First-principles data

When potassium at the sodium position (KNa) in hexagonal Na₂LiAu₃ (space group No. 194) (1 in every 12 substituted) is calculated with optB88-vdW, the electronic density of states near the Fermi level (within about 0.4 eV) is 0.249 states/eV per atom.

We ran GW (G0W0 from HSE06) on hexagonal BaPtO₃ (space group No. 186) and found that its computed band gap is 4.39 eV.